Formula; Space group; Case; Method; Remark; Result
alpha-Al2O3; R-3c; Cl on O's site next to a vacancy of Al, charge -1, spin 1/2, about C1 symmetry, nucleus: Al with 6 O at 1.82 to 1.99 Å, 1.93 Å from the atom with the most spin; DD-PBE0 on HSE06 geometries; the sign means little, as η is near 1; ²⁷Al nuclear quadrupole coupling constant (NQCC) 3.04 MHz
wurtzite AlN; P63mc; C on N's site next to a vacancy of N, charge +1, spin 1/2, about Cs symmetry, nucleus: Al with 4 N at 1.89 Å, 3.13 Å from the atom with the most spin; HSE06; -; "²⁷Al nuclear quadrupole coupling constant (NQCC) -0.90 MHz; quadrupolar asymmetry parameter ηQ 0.01; net unpaired spin inside the atomic Voronoi polyhedron 0.005 electrons; atomic s spin population ρs (PAW sphere) 0.001 electrons; PAW-sphere p spin population of the atom -0.001 electrons"
sinoite (disilicon dinitride oxide); -; Al incorporated on the Si sublattice, charge 0, spin 1/2, about C1 symmetry, nucleus: Al with 1 O at 1.69 Å and 3 N at 1.80 to 1.93 Å, part of the defect, 1.93 Å from the atom with the most spin; PBEsol on HSE06 geometries; -; "²⁷Al nuclear quadrupole coupling constant (NQCC) 11.0 MHz; net unpaired spin inside the atomic Voronoi polyhedron -0.003 electrons"
rutile titanium dioxide; -; Al incorporated on the Ti sublattice, charge +1, spin 1, about Cs symmetry, nucleus: Al with 6 O at 1.87 to 1.95 Å, part of the defect, 1.95 Å from the atom with the most spin; DD-PBE0 on HSE06 geometries; the sign means little, as η is near 1; ²⁷Al nuclear quadrupole coupling constant (NQCC) -1.56 MHz